Computed values

- TaNb2Co9 (space group R-3m), (0001) surface, 18.5 Å film: PBEsol D(E) averaged from about 0.2 eV below to about 0.2 eV above E_F 0.947 states/eV per atom, near-E_F spin polarization -22.28 %, max. atomic spin moment m_s 1.048 μ_B
- beta-NiC2O4, neutral vacancy on the C sublattice, supercell of 28 atoms: SCAN+rVV10 (remark: not the ground state) net μ_spin per cell 8 μ_B, max. atomic spin moment m_s 1.728 μ_B
- SrLa2Ag6 (space group #191): PBEsol V/N 24.2 Å^3/atom
- TiWCo3Al3 (space group #115): HISS D(E) averaged from about 0.4 eV below to about 0.4 eV above E_F 0.224 states/eV per atom, near-E_F spin polarization -16.67 %, max. atomic spin moment m_s 2.219 μ_B
- Mo2N3(010) surface (space group #8), 4.3 Å thick film: HSE06 theoretical lowest direct bandgap 0.482 eV
- TiPtS3Se (space group P3m1), P substituting for S (site 3 of 3), 1 in 12: SG4 (remark: doubtful: it includes the strain energy of another functional's geometry) ΔE_sub 1.60 eV
- ordered In0.5Ga0.375Al0.125N (space group #35), As atom occupying a N lattice site (next to 3 Ga and 1 In), site fraction 1/16: r2SCAN ΔE_sub 2.09 eV
- PbCd2ZnSe4(010) surface (space group #8), 8.5 Å thick film: N12 (remark: doubtful: it includes the strain energy of another functional's geometry) surface energy per unit area 0.10 J/m^2
- BaN3Cl (space group #11), neutral vacancy on the N sublattice (2-fold site), 30-atom simulation cell, with respect to the elemental phases: r2SCAN+rVV10 ΔE_f 0.82 eV
- MgFeAlO4 (space group #74), neutral antisite Fe on the Mg sublattice, supercell of 28 atoms: LC-ωPBE (remark: doubtful) theoretical maximum gap around the Fermi energy 6.712 eV
- TiCo4Ge6, (100) film, about 9 Å thick (on the ordered crystal's own axes): r2SCAN theoretical band-gap energy 0.00 eV
- Sr2NiPoO6 (space group #12), N atom occupying an O lattice site (5-fold site), site fraction 1/18: r2SCAN ΔE_sub 4.55 eV
- HfZr2CN2(001) surface (space group #139), 13.8 Å thick film: MS0 (remark: doubtful: it includes the strain energy of another functional's geometry) surface energy per unit area 1.15 J/m^2
- Pt5Pd4(010) surface (space group #71), 4.1 Å thick film: MACE-MPA-0 (machine-learned potential) surface energy per unit area 1.89 J/m^2
- NiAs-type SnCu, Au atom occupying a Sn lattice site, site fraction 1/16: r2SCAN lattice parameter a 4.110 Å, lattice constant c 5.027 Å, average distance from the impurity site to the 6 nearest atoms 2.677 Å, ΔV/V (per-atom volumes) -1.097 %
- TaMnFeSn(110) surface (space group #216), 12.9 Å thick film: MS1 (remark: doubtful: it includes the strain energy of another functional's geometry) surface energy per unit area 2.69 J/m^2